Calculated properties

crystal, symmetry, case, method, remark, result
NiSi, "Pnma, no. 62", "complex of substitutional Pt_Ni with off-centre N_Ni, MnP-type lattice, 96-site supercell, 3.27 Å apart on sites 2.69 Å apart, with 1 host neighbour(s) in common, N next to 3 Si and 1 Ni", DFT (r2SCAN), not checked against measurements; may include binding to the vacancy beside N, binding energy (positive if they attract) -0.111 eV
product complex for the gas-phase ligand-exchange reaction HfHI3 + SiH4 → HfH2I2 + SiH3I, -, spin-zero state, r²SCAN-D4//ωB97X-D3(BJ), not checked against measurements, enthalpy at 298 K relative to the separated reactants 92.5 kJ/mol
Co, "P6_3/mmc, no. 194", "under uniaxial strain perpendicular to (11-20), in-plane lattice parameters fixed", DFT (PBEsol), past the first instability in PBEsol, strain energy (at 12% tensile strain) 129.3 meV/atom; strain energy (at 15% tensile strain) 182.1 meV/atom; strain energy (at 18% tensile strain) 238.0 meV/atom; strain energy (at 21% tensile strain) 296.2 meV/atom; strain energy (at 24% tensile strain) 356.3 meV/atom; strain energy (at 27% tensile strain) 418.0 meV/atom
SiH3SiHSiH3–H bond-breaking step Si3H8* → SiH3SiHSiH3* + H* on Si-terminated t-WSi2(112) with 9.6 CO nm⁻² preadsorbed, -, cell cross-section 1.24 nm^2, harmonic transition-state theory on optB88-vdW//rev-vdW-DF2, "the same calculation in rev-vdW-DF2 missed its lab check on clean surfaces' barriers; the layer has a lower arrangement that the search missed; the surface itself rearranges; counts from the reactant's rearranged layer; the top may be too high, as its layer is in a higher form than the reactant's; the search may have missed a lower arrangement of the layer; may include a further rebuilding of the surface; the layer is metastable", "log10 of the reaction probability per collision from the gas (300 °C, if the layer doesn't block it) -19.4"
"wz-AlN:Mg,Hf with 16.7% Mg and 16.7% Hf as percentages of all cation sites", -, "(0001) film, -3% biaxial strain, Al32Mg8Hf8N48 SQS cell, homogeneous polarization switching via the h-BN-like structure", DFT (PBEsol), not checked against measurements, "switching barrier 447.2 meV per formula unit; energy of the reversed state relative to the start, with the dopants left in place -5.4 meV per formula unit; spontaneous polarization (half the charge switched along c) 133.4 μC/cm²"
a-GaZnO (Ga:Zn = 1:5), -, "Ga atom (bonded to 4 O at 1.79 to 1.93 Å), defect-free, melt-quenched sample 7", r²SCAN with semicore states, such values missed their lab check; a learned potential made the glass, quadrupole coupling C_Q of ⁷¹Ga -24.7 MHz
SiH3 on Mo(321) with 3.0 preadsorbed (CH3)3CN per nm², -, cell cross-section 1.67 nm^2, r²SCAN+rVV10//rev-vdW-DF2, the same calculation in rev-vdW-DF2 missed its lab check on clean surfaces; the layer has a lower arrangement that the search missed; the search may have missed a lower arrangement of the layer; the clean surface's cell may differ in width, change in adsorption energy from the clean surface (positive if weaker) -0.15 eV
an adlayer of NH3 on Al/Cu-terminated θ-CuAl2(101), -, 1.41 nm² cell, rev-vdW-DF2, -, work function (0.7 per nm²) 3.98 eV; mean Bader charge per adsorbate (0.7 per nm²) -0.08 e; work function (2.8 per nm²) 2.77 eV; mean Bader charge per adsorbate (2.8 per nm²) -0.13 e; work function (4.3 per nm²) 2.36 eV; mean Bader charge per adsorbate (4.3 per nm²) -0.16 e
one Cu atom adsorbed on the Au(111) slab with an applied equibiaxial tensile strain of 1.5%, -, -, DFT (PBEsol), not checked against measurements, hopping diffusion barrier in the easiest direction 0.131 eV; barrier for exchange with a surface atom 0.831 eV
"GaN:Zn,Ge (4.17 and 4.17 cat%, respectively), layered hexagonal structure with the layers fixed flat", -, "zero external stress, random alloy modelled by one Ga44Zn2Ge2N48 SQS", r²SCAN+rVV10, -, effective coordination number of N 3.5; mean bond length of N 1.934 Å
α-cristobalite SiO2(101) surface with 4.9 single silanol groups per nm², -, "band of the symmetric C-H stretch of CH3 bonded to C (6 modes per cell) at the reacting site after the step O-H* + Hf(NEt2)4 → O-Hf(NEt2)3* + HNEt2, supercell cross-section 1.6 nm²", r²SCAN+rVV10, such values missed their lab check in r2SCAN+rVV10; the product may have lower forms, harmonic wavenumber (intensity-weighted mean) 3014 cm-1; anharmonic wavenumber (Morse estimate) 2886 cm-1; harmonic wavenumber with D in place of H 2166 cm-1
gaseous SeMe(SMe), -, name: (methanethiolato)(methyl)selenium, binary-encounter-Bethe (BEB) theory on G0W0 levels//ωB97X-D3(BJ), not checked against measurements, total electron-impact ionization cross section at 10 eV 0.515 Å²; total electron-impact ionization cross section at 12 eV 1.54 Å²; total electron-impact ionization cross section at 15 eV 3.46 Å²; total electron-impact ionization cross section at 20 eV 7.03 Å²; total electron-impact ionization cross section at 30 eV 11.7 Å²; total electron-impact ionization cross section at 50 eV 14.9 Å²